Computed values

With HSE06 on r2SCAN geometries, we obtain for a Zn atom (neighbours O at 1.86, 1.93, 2.15 and 2.16 Å; nearest metal Zn at 2.81 Å; 3.08 Å from the defect) at interstitial H (charge +1; as a hydroxyl; nearest metals Zn at 2.4 Å, Ga at 2.4 Å, Zn at 2.5 Å, Zn at 2.7 Å and Ga at 2.9 Å) in amorphous gallium-zinc oxide (1:2 Ga:Zn) (remark: such values missed their lab check; a learned potential made the glass) a ⁶⁷Zn C_Q of -37.1 MHz and a quadrupolar asymmetry parameter ηQ of 0.21.
With optB86b-vdW on r2SCAN geometries, we obtain for Fe migration by the vacancy mechanism in Ta2C [P-3m1] (on Ta's site, paired with a vacancy of Ta) (remark: not checked against measurements) a vacancy–solute binding energy, positive for attraction of 0.52 eV.
Calculations on aqueous [Sn(C2H4NO2)2] (pyramidal, with the ion at the apex, singlet, ligand bound by 2 amine N and 2 carboxyl O; ligand, in any protonation state: glycinate) with ωB97M-V/SMD//B3LYP-D4 with 12 explicit outer waters yield a total IAO charge on the outer water molecules of -0.09 e.
Calculations on the reaction Ta-O + H2S → Ta-SH + H-O of one molecule with one Ta-O bond in amorphous Ta2O5 (at one 1.94 Å bond picked for a low product, with the attacked Ta bonded to 6 O, and the leaving O to 2 Ta at an angle of 133° to the bond, with the molecule beside it, before it reacts) with r2SCAN+rVV10 (remark: a learned potential made the glass; other bonds change too) yield an attacked-Ta Bader charge of 2.99 e, an atoms-in-molecules (AIM) net charge of the leaving oxygen of -1.14 e, a Bader charge on the S atom of the molecule of -0.28 e and a Bader charge of the transferred hydrogen of 0.10 e.
Calculations on an O atom (bonded to 3 Ga; 3.46 Å from the defect) (the lower in coupling of 2 such) at an O vacancy (charge +2; the missing O was bonded to 3 Ga; nearest metals Ga at 1.6 Å, Ga at 2.0 Å, Ga at 2.1 Å, Ga at 3.6 Å and Ga at 3.6 Å) in glassy Ga2O3 with DFT (r2SCAN) (remark: such values missed their lab check; a learned potential made the glass; includes a lasting rearrangement of the glass) yield a ¹⁷O NMR quadrupolar coupling parameter C_Q of 6.04 MHz and a quadrupolar asymmetry parameter ηQ of 0.78.
With r2SCAN+rVV10, we obtain for a single adatom of Co on Al(111) with one quarter of its top-layer sites taken by Ir (remark: a lower site may have been missed; the adatom is metastable, as it's lower once it enters or rearranges the surface; the added element's arrangement is assumed) a nearest Al neighbor distance at the minimum-energy binding site of 2.42 Å, a vertical distance above the outermost atom of the clean surface, at the minimum-energy site of 1.73 Å and an abs(μ_spin) on the adatom (Hirshfeld, lowest site) of 2.03 μ_B.
Calculations on a vacant Al site near the interface of SiO2 on both polar faces of Al0.25Ga0.75N (Al0.25Ga0.75N (000-1) N-face against SiO2, interface 2, 1.4 Å into Al0.25Ga0.75N, site bonded to 4 N) with hybrid DFT (HSE06) (remark: one site in one model; a metastable level; the defect moves or rebonds away from this site; includes a wider rearrangement of the stack; this method missed its lab check) yield an E(+1/-1) − EV, with EV of Al0.25Ga0.75N of 1.88 eV.
With binary-encounter-Bethe (BEB) theory on G0W0 levels//ωB97X-D3(BJ), we obtain for gaseous SiPhF3 (name: trifluoro(phenyl)silane) (remark: not checked against measurements) a total ionization cross section at an incident electron energy of 70 eV of 18.2 Å², a total ionization cross section at an incident electron energy of 100 eV of 18.3 Å², a total ionization cross section at an incident electron energy of 200 eV of 15.3 Å², a total ionization cross section at an incident electron energy of 500 eV of 9.35 Å² and a total ionization cross section at an incident electron energy of 1000 eV of 5.77 Å².